EAM (force field) gives Zr2Co2Cu (Immm) (remark: doubtful: it relaxed to a cell whose proportions differ from the given one's by over 8%; without LO-TO splitting) a top optical phonon of 316 cm⁻¹. r2SCAN meta-GGA gives Ta3Pb (I-42m) (-1.5% biaxial strain in the (110) plane) a volume of 19.6 Å³ per atom. r2SCAN meta-GGA predicts that In8P7Sb (P-4m2) has a bulk modulus of 64 GPa. r2SCAN+rVV10 gives Ti2NbNi3Cu3Al3 (Imm2) (at 5 GPa) a density of states within about 0.4 eV of the Fermi level of 0.340 states/eV per atom.